Computed values

When the etch step (*Si)GeH2(OH) → *SiH + GeH(OH)(g) (GeH(OH) leaving) on (111) surface of silicon with every outermost atom terminated by a single hydrogen atom (1.15 nm² cell) is calculated with r²SCAN+rVV10 (remark: its k-points omit Γ, so the gap may be too wide), the energy of the highest occupied state of the initial slab, referenced to vacuum is -5.33 eV, the LUMO level of the slab before the etch step (E_vac = 0) is -3.90 eV and the slab HOMO energy vs. vacuum after reaction, with any gas-phase product removed is -5.05 eV.
When initially bare ZrO₂(1̄11) (monoclinic phase), 1.5 O/nm² exchanged, 2 Cl in for every O out (1.33 nm² cell) is calculated with HSE06//r²SCAN+rVV10, the valence band edge of the slab, referenced to the vacuum level is -8.03 eV and the conduction band minimum of the slab relative to vacuum is -3.04 eV.